DFT results

YCa2LiO4 [Fmmm] by r²SCAN → ΔEf -3.1 eV atom⁻¹
GaNaRb2P2 [Ibam] by r2SCAN+rVV10 → ΔEf -0.6 eV atom⁻¹
HfMgLu2O6 [P21/c] by r2SCANh → ΔEf -3.6 eV atom⁻¹
CeVB4 [Cmmm] by r²SCAN → ΔEf -0.7 eV atom⁻¹
PbCaBa [Pnma] by r2SCAN+rVV10 → ΔEf -0.8 eV atom⁻¹
Bi2Sn2NaK [P63mc] by r²SCAN → ΔEf -0.3 eV atom⁻¹
orthorhombic YLaO3 by r2SCAN+rVV10 → ΔEf -3.8 eV atom⁻¹
MgPbTl2Te4 [I-42m] by r2SCAN+rVV10 → ΔEf -0.4 eV atom⁻¹
InAg4Sm [F-43m] by r²SCAN → ΔEf -0.3 eV atom⁻¹
KAg3Mn(CN)6 [P312] by r²SCAN → ΔEf 0.1 eV atom⁻¹
MnS3 [P21/m] by PBE → ΔEf -0.3 eV atom⁻¹
KCuMn3S4 [Cmme] by PBE → ΔEf -0.7 eV atom⁻¹
GaAgPr [Imm2] by r²SCAN → ΔEf -0.5 eV atom⁻¹
CuNi5Mg2B [I4/mmm] by r²SCAN → ΔEf -0.2 eV atom⁻¹
Fe2Pb2O5 [Fdd2] by r2SCAN+U → ΔEf -1.4 eV atom⁻¹
Sr2KCl5 [I4/mcm] by r2SCAN+rVV10 → ΔEf -2.7 eV atom⁻¹
IrAsTe [Pca21] by r²SCAN → ΔEf -0.5 eV atom⁻¹
CoNpSi [Pnma] by r²SCAN → ΔEf -0.5 eV atom⁻¹
PdMgF6 [P21/c] by r2SCAN+rVV10 → ΔEf -2.3 eV atom⁻¹
Mo2GaKO8 [P-3m1] by r²SCAN → ΔEf -2.2 eV atom⁻¹
AlYBa2Se5 [P21/m] by r2SCAN+rVV10 → ΔEf -2.0 eV atom⁻¹
clinopyroxene MgGeO3 [C2/c] by r²SCAN → ΔEf -2.4 eV atom⁻¹ [experimental value: MgGeO3 (phase not stated): formation enthalpy -1208.3 kJ/mol (298 K)]
LaCl [R-3m] by r2SCAN+rVV10 → ΔEf -1.8 eV atom⁻¹
Pd6LuCaGe [P21/m] by PBEsol → ΔEf -0.8 eV atom⁻¹